DFT results

Cu3NiTe4 in I-42m; r2SCAN+rVV10; K_0: 69 GPa
YAP (YAlO3), H_i; r2SCAN meta-GGA; H binding energy (one added atom): -3.48 eV; volume occupied by a single inserted H atom: 3.4 Å^3; Δμ_tot of the cell upon incorporation of a single H atom: 1 μB
YPdSb in P63mc, (0001) surface; r2SCAN+rVV10; specific surface energy: 1.54 J m-2
orthorhombic Ba2SiO4 in Pnma; a search for surface states (r2SCAN); theoretical extension of filled surface states into the gap from the valence band edge: 0.27 eV
tetragonal Sr4Bi2O in I4mm; r2SCAN+rVV10, harmonic; lowest Γ-point optical phonon frequency (r2SCAN, negative if imaginary): 55 cm^-1; frequency of the top phonon branch at Γ at the r2SCAN level, ignoring LO-TO splitting: 287 cm^-1; minimum r2SCAN phonon frequency at cell-doubling zone-boundary points (negative if imaginary): 28 cm^-1; frequency of the most unstable phonon mode from r2SCAN (negative, or 0 if all modes are stable): 0 cm^-1; maximum phonon energy ħω_max (r²SCAN): 384 cm^-1; avg. phonon freq. (DFT, r2SCAN): 121 cm^-1
LaScO3 in R3c, Zr on Sc's site; the study of a defect in HSE06 (in r2SCAN's lattice); ionisation energy of the Zr donor (E_CBM − E_D) from HSE06: 0.58 eV; HSE06 acceptor ionisation energy of the defect, measured from the top of the valence band: 5.40 eV; HSE06 energy separation between the deepest defect level and the nearest band edge: 0.58 eV
Na15CuMo8O32 in R-3m, (01-12) surface; r2SCAN meta-GGA; specific surface energy: 0.58 J m-2
InRh12Sb10Se13 in P3; r2SCAN+rVV10; elastic shear modulus: 70 GPa; Young's modulus E: 177 GPa
tetragonal KTl2In3Te2Se4 in I4/mcm; r2SCAN+rVV10; magnetic moment per atom: 0.00 μB per atom
tetragonal TbCrSi in P4/nmm; DFT (PBEsol); K_0: 83 GPa
monoclinic ReIrSi2(100) surface in P2_1; r2SCAN meta-GGA (remark: on (100), next to Ir); r2SCAN activation energy for CH4 dissociation from the gas phase: 0.50 eV; r2SCAN CH4* dissociation barrier: 0.61 eV; energy of the CH4 dissociation transition state with the r2SCAN functional: 0.50 eV; r2SCAN dissociative adsorption energy of CH4 (adjacent fragments): 0.12 eV
orthorhombic LiMgMnIn14As16(111) surface in Fmm2; r2SCAN meta-GGA; r²SCAN adsorption energy E_ads of molecularly adsorbed H2O: -1.11 eV
Sr7Ga2Sn23O32 in P1; HSE06 hybrid DFT; magnetic moment per atom: 0.00 μB per atom
Rb7Ce3GdMnS12 in C2, (10-2) surface; r2SCAN+rVV10; specific surface energy: 0.43 J m-2
rhombohedral Yb2ScTaO6 in R3; r2SCAN meta-GGA; magnetic moment per atom: 0.00 μB per atom
monoclinic SrB2O4 in P2_1/c; r2SCAN+rVV10; elastic shear modulus: 76 GPa; Young's modulus E: 189 GPa
monoclinic KTi6O4N4 in P2_1/m; r2SCAN meta-GGA; elastic shear modulus: 59 GPa; Young's modulus E: 154 GPa
NbV2Re6N6 in P63/mmc; r2SCAN meta-GGA; ΔH_f: -0.58 eV atom⁻¹
orthorhombic LuScAl2O6 in Pmn2_1; HSE06, of the electrons alone, at long wavelengths; optical anisotropy Δn: 0.038; optical refractive index: 1.946
tetragonal Ba5Sc2Sn2O11F2 in I4/mmm; r2SCAN meta-GGA; ΔH_f: -3.12 eV atom⁻¹
tetragonal Ir3Pt5P3(110) surface in I4_1md; DFT (PBEsol); specific surface energy: 1.85 J m-2
orthorhombic LaCeLuPN5(102) surface in Fmmm; r2SCAN meta-GGA; specific surface energy: 1.74 J m-2
hexagonal Ca2CuSi3 in P6/mmm; r2SCAN meta-GGA; magnetic moment per atom: 0.00 μB per atom
monoclinic UO2(SO4) in C2/m; r2SCAN+rVV10; magnetic moment per atom: 0.00 μB per atom
FeNiSi4 in P4/mmm; r2SCAN meta-GGA; largest local moment: 0.74 μB; μ_0M: 0.00 T; magnitude of the spin polarization at the Fermi level: 0.00 %; lowest energy among non-FM spin configurations, referenced to FM: -21 meV per magnetic atom
orthorhombic KIr2O4 in Pmmn; r2SCAN meta-GGA; volume: 15.0 Å³ per atom
monoclinic ZnTiV2O8 in C2/m; HSE06 hybrid DFT; volume: 12.2 Å³ per atom
kumtyubeite (Ca5Si2O8F2); HSE06 hybrid DFT; theoretical direct band gap: 6.56 eV
monoclinic RhIrCu2B2 in Cc; r2SCAN meta-GGA; volume: 11.5 Å³ per atom
cubic CoAsS in P2_13; r2SCAN meta-GGA; magnetic moment per atom: 0.00 μB per atom
monoclinic CaMgCdTe3 in Cc; r2SCAN+rVV10; mass per unit volume: 4.19 g/cc; energy relative to competing phases: 119 meV per atom; cohesive energy of the solid: 3.18 eV atom⁻¹
cubic MgTaIrZn(110) surface in F-43m; r2SCAN meta-GGA; specific surface energy: 2.00 J m-2